Calculated properties

At the r2SCAN level, Y2CrS4 (space group Pca21, no. 29) shows a minimum Cr–S interatomic distance of 2.43 Å and a minimum Y–S interatomic distance of 2.67 Å.
According to r2SCAN, Ir3Zn22 (space group C2/m) has a nearest-neighbour Zn–Zn distance of 2.49 Å and a minimum Ir–Zn interatomic distance of 2.52 Å.
At the r2SCAN level, Hf2NbMo3 (space group R-3m, no. 166) shows a nearest-neighbour Mo–Mo distance of 2.68 Å, a minimum Nb–Mo interatomic distance of 2.71 Å and a minimum Hf–Nb interatomic distance of 3.14 Å.
According to r²SCAN+rVV10, BiSbSeBr (space group R-3m, no. 166) has a minimum Bi–Se interatomic distance of 2.84 Å, a nearest-neighbour Sb–Sb distance of 2.87 Å and a minimum Bi–Br interatomic distance of 3.06 Å.
At the r2SCAN level, Ba8RhPtAu2 (space group P2/m, no. 10) shows a minimum Ba–Rh interatomic distance of 3.05 Å, a minimum Ba–Pt interatomic distance of 3.13 Å and a minimum Ba–Au interatomic distance of 3.26 Å.
At the r²SCAN+U level, Sr2BiCrO6 (space group C2/m, no. 12) shows a minimum Cr–O interatomic distance of 2.00 Å, a minimum Bi–O interatomic distance of 2.09 Å and a minimum Sr–O interatomic distance of 2.49 Å.
According to r²SCAN+rVV10, KTlNbCl6 (space group P-31c, no. 163) has a minimum Nb–Cl interatomic distance of 2.42 Å, a minimum K–Cl interatomic distance of 3.11 Å and a minimum Tl–Cl interatomic distance of 3.15 Å.
According to r2SCAN, AgCrO4 (space group P21/c, no. 14) has a nearest-neighbour O–O distance of 1.42 Å, a minimum Cr–O interatomic distance of 1.62 Å and a minimum Ag–O interatomic distance of 2.25 Å.
At the r2SCAN level, Y2CoRhAl4 (space group Amm2, no. 38) shows a minimum Co–Al interatomic distance of 2.43 Å, a minimum Rh–Al interatomic distance of 2.55 Å, a minimum Y–Co interatomic distance of 2.77 Å and a minimum Y–Rh interatomic distance of 2.80 Å.
At the r2SCAN level, LaZrIr2Al (space group I-4m2) shows a minimum Ir–Al interatomic distance of 2.65 Å, a minimum Zr–Ir interatomic distance of 2.65 Å and a minimum La–Ir interatomic distance of 3.26 Å.
At the r2SCAN level, Ag3Al5 (space group Amm2, no. 38) shows a minimum Ag–Al interatomic distance of 2.71 Å and a nearest-neighbour Al–Al distance of 2.74 Å.
At the r²SCAN+U level, KIn2WF8 (space group C2/m, no. 12) shows a minimum W–F interatomic distance of 1.95 Å, a minimum In–F interatomic distance of 2.21 Å and a minimum K–F interatomic distance of 2.64 Å.
According to r2SCAN, Co4Ni8Rh (space group C2/m, no. 12) has a nearest-neighbour Co–Co distance of 2.44 Å, a minimum Co–Ni interatomic distance of 2.44 Å, a nearest-neighbour Ni–Ni distance of 2.46 Å and a minimum Ni–Rh interatomic distance of 2.50 Å.
At the r²SCAN+U+rVV10 level, CsRbCo2Br8 (space group P-1, no. 2) shows a minimum Co–Br interatomic distance of 2.31 Å, a minimum Rb–Br interatomic distance of 3.42 Å and a minimum Cs–Br interatomic distance of 3.64 Å.
At the r²SCAN+rVV10 level, Ba4UN4 (space group C2/m, no. 12) shows a minimum U–N interatomic distance of 2.02 Å and a minimum Ba–N interatomic distance of 2.61 Å.
According to r²SCAN+rVV10, LiAuBr2 (space group R-3m) has a minimum Au–Br interatomic distance of 2.41 Å and a minimum Li–Br interatomic distance of 2.66 Å.
At the r2SCAN level, Am6Mg7H26 (space group C2/m, no. 12) shows a minimum Mg–H interatomic distance of 1.85 Å and a minimum Am–H interatomic distance of 2.31 Å.
At the r2SCAN level, Ag3Ga3Al2 (space group C2/m, no. 12) shows a minimum Ag–Al interatomic distance of 2.63 Å and a minimum Ag–Ga interatomic distance of 2.64 Å.
According to r2SCAN, Hf4AuSb (space group C2/m, no. 12) has a minimum Hf–Au interatomic distance of 2.98 Å and a minimum Hf–Sb interatomic distance of 2.99 Å.
According to r2SCAN, LaSc2MgPt2 (space group P-3m1, no. 164) has a minimum Sc–Pt interatomic distance of 2.66 Å, a minimum Sc–Mg interatomic distance of 2.95 Å and a minimum La–Pt interatomic distance of 3.30 Å.
According to r2SCAN, Pd15InSn4 (space group P4/mmm, no. 123) has a minimum Pd–Sn interatomic distance of 2.80 Å, a nearest-neighbour Pd–Pd distance of 2.82 Å and a minimum Pd–In interatomic distance of 2.83 Å.
At the r2SCAN level, YMg11In (space group C2/m, no. 12) shows a minimum Mg–In interatomic distance of 2.92 Å, a nearest-neighbour Mg–Mg distance of 2.92 Å and a minimum Y–Mg interatomic distance of 3.59 Å.
According to r2SCAN, HfTi2NiPd3As4 (space group Pm, no. 6) has a minimum Ni–As interatomic distance of 2.39 Å, a minimum Pd–As interatomic distance of 2.42 Å, a minimum Ti–As interatomic distance of 2.55 Å and a minimum Hf–As interatomic distance of 2.67 Å.
At the r²SCAN+U+rVV10 level, Rb2FeSnCl6 (space group Immm, no. 71) shows a minimum Fe–Cl interatomic distance of 2.46 Å, a minimum Sn–Cl interatomic distance of 2.75 Å and a minimum Rb–Cl interatomic distance of 3.67 Å.
According to r²SCAN+rVV10, LaBiCl6 (space group C2/m, no. 12) has a minimum Bi–Cl interatomic distance of 2.70 Å and a minimum La–Cl interatomic distance of 2.77 Å.
According to r2SCAN, Pd2MoO6 (space group P42/mnm) has a minimum Mo–O interatomic distance of 1.93 Å and a minimum Pd–O interatomic distance of 2.03 Å.
At the r2SCAN level, Rh3IrZn (space group C2/m) shows a minimum Rh–Ir interatomic distance of 2.66 Å and a minimum Rh–Zn interatomic distance of 2.67 Å.
At the r²SCAN+rVV10 level, La2Sc2Bi2P (space group I4/mmm, no. 139) shows a minimum Sc–P interatomic distance of 2.44 Å, a minimum La–P interatomic distance of 2.85 Å and a minimum Sc–Bi interatomic distance of 3.27 Å.
According to r2SCAN, Ti6C4P (space group Cmcm, no. 63) has a minimum Ti–C interatomic distance of 2.05 Å and a minimum Ti–P interatomic distance of 2.43 Å.
At the r²SCAN+rVV10 level, PbIn2ThBr8 (space group P2/m, no. 10) shows a minimum Th–Br interatomic distance of 2.79 Å, a minimum Pb–Br interatomic distance of 2.97 Å and a minimum In–Br interatomic distance of 3.04 Å.
At the r2SCAN level, CdGa2SeS3 (space group P1, no. 1) shows a minimum Ga–S interatomic distance of 2.28 Å, a minimum Ga–Se interatomic distance of 2.41 Å and a minimum Cd–S interatomic distance of 2.54 Å.
According to r²SCAN+rVV10, La2Te2S (space group Ibam, no. 72) has a minimum La–S interatomic distance of 2.84 Å and a minimum La–Te interatomic distance of 3.20 Å.